DFT results

methylated amorphous SiO$_2$ as a model for SiOCH, with 2.8 Si–CH$_3$ nm⁻² and 1.4 OH nm⁻², RuO4 adsorbed on a full inhibitor layer of butyl(dimethylamino)dimethylsilane (bound by SiMe2(nBu)(NMe2) + H* → SiC6H15* + C2H7N; 0.7 per nm²), 1.45 nm² cell, gas at 10 Pa / transition-state theory on rev-vdW-DF2//r²SCAN+rVV10 (remark: not checked against measurements; one patch of a glass that a learned potential made; the slab may have a lower form; with estimated vibrations) / lg θ$_{eq}$ for molecular adsorption at 250 °C, with no reactions considered: -8.9